First-principles data

Q: What does MACE-MPA-0 (machine-learned potential) give for Ga2B5As2Sb5 in R3m, rhombohedral (remark: doubtful: it relaxed to a cell whose proportions differ from the given one's by over 8%)?
A: The V/N is 19.5 Å³ per atom.

Q: What does rev-vdW-DF2 give for Zn3SeTe2 in Pmm2, orthorhombic?
A: The V/N is 27.4 Å³ per atom.

Task: estimate the rVV10 result for Zr4S2Se5Te in P3m1.
Answer: V/N 25.9 Å³ per atom

Task: estimate the SOGGA result for Y2InN in C2/m, monoclinic.
Answer: V/N 20.4 Å³ per atom